First-principles data

monoclinic HfZr₂Ir₂Cu in C2/m, no. 12
functional: r2SCAN meta-GGA
mean distance from Zr to its 8 nearest neighbours: 2.835 Å
mean distance from Hf to its 8 nearest neighbours: 2.824 Å